Ga₅PAs₂Sb₂ [No. 160], under 3 GPa pressure
functional: DFT (PBE)
ΔV/V: -4.747 %

Ga₃B₂P₃Sb₂ [No. 160], under 2 GPa pressure
functional: DFT (PBE)
ΔV/V: -2.599 %